Compound & Case & Theory & Remark & ¹⁷O NMR quadrupolar coupling parameter C_Q [MHz] & ηQ \\
\hline
amorphous InGaZnO4 & O atom (bonded to 1 In, 1 Ga and 2 Zn at 1.89 to 2.15 Å), defect-free, quenched sample 6 & r2SCAN meta-GGA & such values missed their lab check; a learned potential made the glass & 3.64 & 0.25 \\